Calculations on ordered SnS1.25Se0.75 in P3m1 (+1% biaxial strain in the (0001) plane) with DFT-LDA (remark: doubtful: the gap is so narrow that the bands may be inverted) yield a mh* (harmonic average over directions) of 0.599 mₑ.

Calculations on HgZn2S3 in P3m1 with r2SCAN meta-GGA yield a cell volume per atom of 21.6 A^3/atom.